Computed values

Compound; Case; Method; Remark; Smallest pseudocubic lattice constant [Å]; Length of the middle pseudocubic axis [Å]; Longest pseudocubic lattice parameter [Å]
monoclinic (P21/c) HfO2 with Mo on 12.5% of the cation sites and compensating vacancies on 6.25% of the cation sites; stress-free, one quasi-random Hf26Mo4O64 cell; PBEsol; not checked against measurements; 5.063; 5.151; 5.287
monoclinic (P21/c) HfO2 with Y on 3.12% of the cation sites and F on 1.56% of the anion sites; stress-free, one quasi-random Hf31YO63F cell; PBEsol; not checked against measurements; 5.111; 5.181; 5.282
antipolar Pbca-HfO₂ with 3.12% of the host cations replaced by strontium and 1.56% of the oxygen sites left vacant to compensate; coherent with the (001) plane of the polar phase at -3% biaxial strain, in its own most stable orientation, one SQS supercell (Hf₃₁SrO₆₃); PBEsol; not checked against measurements; 4.872; 5.083; 5.280
antipolar Pbca-HfO₂ with 6.25% of the host cations replaced by aluminum and 1.56% of the oxygen sites left vacant to compensate; coherent with the (001) plane of the polar phase at 0% biaxial strain, in its own most stable orientation, one SQS supercell (Hf₃₀Al₂O₆₃); r²SCAN+rVV10; not checked against measurements; 4.976; 4.998; 5.223